According to r2SCAN+rVV10, amorphous Zn46Sn23In17W14 oxide (remark: a learned potential made the glass) has a mass density ρm of 6.438 g cm⁻³, an E-modulus of 94.4 GPa, a cation coordination number (mean) of 5.12, a mean bond length of 2.027 Å and a formation energy per atom of -1.81 eV/atom.

At the DFT-r2SCAN level, amorphous Ge0.16Si0.07As0.09Se0.68 (remark: a learned potential made the glass) shows an εs of 7.58.

According to DFT-r2SCAN, amorphous Ge0.17Si0.41Te0.42 (remark: a learned potential made the glass) has an εs of 14.9.

According to r2SCAN with HSE06's shift, amorphous Ge0.24Sb0.37Se0.39 (remark: a learned potential made the glass; this method failed a lab check: Tauc gap, between like materials) has a calculated Tauc gap of 0.609 eV.

At the DFT-r2SCAN level, amorphous HfSiOxNy (Hf:Si = 62:38, O:N = 80:20) (remark: a learned potential made the glass) shows an εs of 14.5.

According to r2SCAN with HSE06's shift, amorphous Hf0.57Al0.31Si0.06Ti0.06O1.845 (remark: a learned potential made the glass) has a calculated Tauc gap of 4.49 eV and an optical constant n at 633 nm of 1.986.

According to r2SCAN+rVV10, amorphous Ge0.38Sb0.19Se0.43 (remark: a learned potential made the glass) has a mass density ρm of 5.045 g cm⁻³, an E-modulus of 29.9 GPa, an average CN of 2.98, a mean bond length of 2.552 Å and a formation energy per atom of -0.0762 eV/atom.

At the r2SCAN with HSE06's shift level, amorphous In59Sn26Si8Ga7 oxide (remark: a learned potential made the glass) shows an optical constant n at 633 nm of 2.030.

According to r2SCAN with HSE06's shift, amorphous Ge27As22Se27S24 (remark: a learned potential made the glass) has an optical constant n at 1550 nm of 2.758.

According to r2SCAN+rVV10, amorphous Si0.62Ba0.28La0.1O1.67 (remark: a learned potential made the glass) has a mass density ρm of 3.939 g cm⁻³, an E-modulus of 62.2 GPa, a cation coordination number (mean) of 5.33, a mean bond length of 2.222 Å and a formation energy per atom of -3.20 eV/atom.

According to r2SCAN+rVV10, amorphous Zr72Si21Al7 oxide (remark: a learned potential made the glass) has a mass density ρm of 4.736 g cm⁻³, an E-modulus of 126 GPa, a cation coordination number (mean) of 5.81, a mean bond length of 2.043 Å and a formation energy per atom of -3.47 eV/atom.

According to DFT-r2SCAN, amorphous Fe0.56Co0.2Zr0.13B0.11 (remark: a learned potential made the glass) has a mass density ρm of 7.514 g cm⁻³, a mean bond length of 2.594 Å and a formation energy per atom of 0.00597 eV/atom.